Within optB86b-vdW, TiSi3O8 [P2/m, #10] (+1% biaxial strain in the (001) plane) is found to have a harmonic mean of the directional hole effective masses of 1.530 m_0.